DFT results

non-crystalline In-Zn oxide of metal composition In:Zn = 5:1, In atom (bonded to 5 O and 1 H; to 6 O without the defect; 1.97 Å from the defect) at an O vacancy holding one H (charge +1; as H on metal; the missing O was bonded to 1 In and 2 Zn; nearest metals Zn at 1.8 Å, Zn at 1.9 Å, In at 2.0 Å, In at 3.2 Å and In at 3.7 Å) by r2SCAN meta-GGA (remark: such values missed their lab check, which had only other elements; a learned potential made the glass) → ¹¹⁵In nuclear quadrupole coupling constant (C_Q) -136 MHz, EFG asymmetry parameter η 0.51